Computed values

* NaIO3 (Pmn21, No. 31): evGW0@r²SCAN photon energy at which the absorption coefficient reaches 10 μm⁻¹ 4.242 eV, optical reflectivity at a wavelength of 589 nm 10.49 %, refractive index at 589 nm 1.958, extinction coefficient κ (λ = 589 nm) 0.000, refractive index at 193 nm 1.972, extinction coefficient κ (λ = 193 nm) 0.933; vs experiment: NaIO3 (orthorhombic, Pnma): refractive index = 1.74 (at 589 nm, greatest principal value)
* TaPt2Al (P4/mmm, No. 123): r²SCAN calculated VBM–CBM gap 0.00 eV
* Hf2InN (P63/mmc, No. 194): AM05 electronic density of states near the Fermi level (within about 0.2 eV) 0.354 states/eV per atom
* TiVSn2O8 (Immm, No. 71): GGA-PBEsol incompressibility 216 GPa
* Mg2AgGaS4 (I-42m, No. 121): PBE0 volume 22.1 A^3/atom
* CsRb2Na3Bi2 (R-3m, No. 166): revTPSS volume 45.9 A^3/atom
* Sc2TiN3 (Immm, No. 71): r²SCAN+SOC formation enthalpy -2.11 eV/atom
* Sr2Al3Sn (R-3m, No. 166): HSE12s electronic density of states near the Fermi level (within about 0.2 eV) 0.368 states/eV per atom